Al4Co3Sc (Im-3m) / DFT-r2SCAN (remark: doubtful: the cell and its end members may not have kept one structure) / mixing enthalpy with respect to Pm-3m ScAl and Pm-3m CoAl 378.3 meV per atom
Al4CoSc3 (Im-3m) / DFT-PBEsol (remark: doubtful: the cell and its end members may not have kept one structure) / mixing enthalpy with respect to Pm-3m ScAl and Pm-3m CoAl 252.0 meV per atom
Al2CoSc (P4/mmm) / MS-B86bl (remark: doubtful: the cell and its end members may not have kept one structure) / mixing enthalpy with respect to Pm-3m ScAl and Pm-3m CoAl 244.8 meV per atom